Simulation summary

Calculations on LaPd4GaAl2 (space group R-3m) with r²SCAN yield an EFG tensor eigenvalue V_zz for La of -7.34 ×10²¹ V/m², an asymmetry parameter η of the La EFG tensor of 0.00, an absolute value of eQV_zz/h at the lanthanum nucleus of 36.6 MHz, a max. NQR freq. (La) of 7.83 MHz, an EFG tensor eigenvalue V_zz for Ga of 1.04 ×10²¹ V/m² and an asymmetry parameter η of the Ga EFG tensor of 0.00.
With r²SCAN, we obtain for Mn3 Na4 Se8 U1 (space group R-3m) a magnetization M of 0.00 μB/atom.